Simulation summary

## Lu2MoFe3 in R-3m
GGA-PBEsol results
volume: 15.3 Å³/atom

## Cu3MgSi4O12 in P2/m
r²SCAN+U results
volume: 11.6 Å³/atom

## TiInC in Cmcm
r²SCAN results
volume: 15.4 Å³/atom

## LaBiSnS5 in P2/m
r²SCAN+rVV10 results
volume: 22.2 Å³/atom

## Cu3Ru2Ta2O12 in Pn-3
r²SCAN+U results
volume: 10.9 Å³/atom

## Ca3HfO5 in P63/mmc
r²SCAN results
volume: 14.5 Å³/atom

## BiScO2 in Pmmn
r²SCAN+rVV10 results
volume: 18.5 Å³/atom

## Ni2S3 in Pmmn
r²SCAN+rVV10 results
volume: 18.0 Å³/atom

## InBS3 in R-3
r²SCAN+rVV10 results
volume: 19.9 Å³/atom

## Sr4NiO5 in I-4
r²SCAN+U results
volume: 15.5 Å³/atom

## SnSbTe in P-3m1
r²SCAN results
volume: 33.8 Å³/atom

## PO in Cmce
r²SCAN+rVV10 results
volume: 16.2 Å³/atom